Relaxed structures from a DFT study of these cases:
- Rh in place of one Nb atom in the top plane of the Nb(110) surface
- Rh in place of one Nb atom 2.2 Å below the Nb(110) surface
- Rh in place of one Nb atom 4.6 Å below the Nb(110) surface

They can include metastable forms, forms that only their symmetry keeps from distorting, and reference structures, such as a clean host or a free molecule. Many lattices were held, and may come from another functional. Learned potentials proposed many of the starting structures, and made any amorphous part.

A slab (47 Nb and 1 Rh atoms), relaxed in rev-vdW-DF2 with the first 16 atoms held:
48
Lattice="8.0564 0 0 -2.6855 7.5957 0 0 0 25.1" pbc="T T F"
Nb 4.028 0 5.5
Nb 6.714 0.949 5.5
Nb 1.343 1.899 5.5
Nb 4.028 2.848 5.5
Nb -1.343 3.798 5.5
Nb 1.343 4.747 5.5
Nb 4.028 5.697 5.5
Nb -1.343 6.646 5.5
Nb 0 0 7.826
Nb 2.686 0.949 7.826
Nb 5.371 1.899 7.826
Nb 0 2.848 7.826
Nb 2.686 3.798 7.826
Nb 5.371 4.747 7.826
Nb 0 5.697 7.826
Nb 2.686 6.646 7.826
Nb 4.032 2.846 10.149
Nb 1.339 4.749 10.149
Nb 4.028 0 10.156
Nb 6.715 0.948 10.152
Nb 1.342 1.897 10.152
Nb -1.343 3.797 10.156
Nb 4.03 5.698 10.152
Nb -1.344 6.647 10.152
Nb 2.68 0.94 12.477
Nb 5.366 1.901 12.462
Nb -0.004 2.838 12.477
Nb 2.687 3.796 12.455
Nb 5.377 4.753 12.477
Nb 0.007 5.69 12.462
Nb 2.692 6.651 12.476
Nb -2.685 7.593 12.491
Nb 6.715 0.947 14.816
Nb 1.368 1.927 14.807
Nb 4.042 2.837 14.809
Nb -1.34 3.794 14.802
Nb 1.335 4.751 14.81
Nb 4.009 5.661 14.808
Nb -1.338 6.641 14.816
Nb 1.346 7.592 14.802
Rh -2.682 7.591 16.858
Nb 2.686 0.961 17.026
Nb 5.389 1.885 17.037
Nb 0.021 2.846 17.026
Nb 5.359 4.74 17.026
Nb -0.009 5.701 17.037
Nb 2.693 6.624 17.026
Nb 2.69 3.793 17.074

A slab (47 Nb and 1 Rh atoms), relaxed in rev-vdW-DF2 with the first 16 atoms held:
48
Lattice="8.0564 0 0 -2.6855 7.5957 0 0 0 25.1" pbc="T T F"
Nb 4.028 0 5.5
Nb 6.714 0.949 5.5
Nb 1.343 1.899 5.5
Nb 4.028 2.848 5.5
Nb -1.343 3.798 5.5
Nb 1.343 4.747 5.5
Nb 4.028 5.697 5.5
Nb -1.343 6.646 5.5
Nb 0 0 7.826
Nb 2.686 0.949 7.826
Nb 5.371 1.899 7.826
Nb 0 2.848 7.826
Nb 2.686 3.798 7.826
Nb 5.371 4.747 7.826
Nb 0 5.697 7.826
Nb 2.686 6.646 7.826
Nb 4.021 0.005 10.145
Nb 1.343 1.899 10.134
Nb -1.336 3.793 10.145
Nb 6.712 0.943 10.158
Nb 4.03 2.855 10.158
Nb 1.349 4.751 10.158
Nb 4.028 5.697 10.153
Nb -1.349 6.643 10.158
Nb 2.682 0.952 12.463
Nb 5.371 1.899 12.457
Nb 0.004 2.846 12.463
Nb 2.693 3.809 12.467
Nb 5.371 4.747 12.46
Nb 0 5.697 12.457
Nb 2.685 6.647 12.46
Nb 5.363 7.585 12.467
Nb 6.704 0.927 14.775
Nb 1.343 1.899 14.782
Nb 4.038 2.871 14.775
Nb 6.698 3.809 14.767
Nb 1.361 4.764 14.775
Rh 4.028 5.697 14.762
Nb -1.361 6.63 14.775
Nb 1.358 7.585 14.767
Nb 2.698 0.941 16.97
Nb 5.37 1.899 17.002
Nb -0.013 2.858 16.969
Nb 2.707 3.829 17.009
Nb 5.343 4.767 16.994
Nb 0 5.697 17.002
Nb 2.713 6.627 16.995
Nb 5.349 7.565 17.009

A slab (47 Nb and 1 Rh atoms), relaxed in rev-vdW-DF2 with the first 16 atoms held:
48
Lattice="8.0564 0 0 -2.6855 7.5957 0 0 0 25.1" pbc="T T F"
Nb 4.028 0 5.5
Nb 6.714 0.949 5.5
Nb 1.343 1.899 5.5
Nb 4.028 2.848 5.5
Nb -1.343 3.798 5.5
Nb 1.343 4.747 5.5
Nb 4.028 5.697 5.5
Nb -1.343 6.646 5.5
Nb 0 0 7.826
Nb 2.686 0.949 7.826
Nb 5.371 1.899 7.826
Nb 0 2.848 7.826
Nb 2.686 3.798 7.826
Nb 5.371 4.747 7.826
Nb 0 5.697 7.826
Nb 2.686 6.646 7.826
Nb 1.343 1.898 10.145
Nb -1.341 3.798 10.146
Nb 4.029 5.696 10.145
Nb 1.342 7.594 10.147
Nb 6.694 0.963 10.159
Nb 4.049 2.833 10.16
Nb 1.351 4.741 10.16
Nb -1.351 6.652 10.159
Nb 8.047 0.006 12.442
Nb 2.704 0.965 12.443
Rh 5.372 1.897 12.444
Nb -0.016 2.83 12.443
Nb 2.697 3.789 12.442
Nb 5.362 4.724 12.443
Nb 2.697 6.666 12.443
Nb 0.001 5.695 12.452
Nb 6.708 0.953 14.747
Nb 4.04 2.839 14.747
Nb 1.348 4.742 14.748
Nb -1.343 6.645 14.748
Nb 4.034 0.001 14.752
Nb 1.346 1.896 14.754
Nb 6.713 3.791 14.753
Nb 4.031 5.694 14.754
Nb 2.696 0.947 16.988
Nb 5.374 1.895 16.988
Nb -0.004 2.844 16.988
Nb 2.668 3.809 16.99
Nb 5.376 4.736 16.988
Nb 0.003 5.693 17.027
Nb 2.687 6.65 16.988
Nb -2.661 7.577 16.99
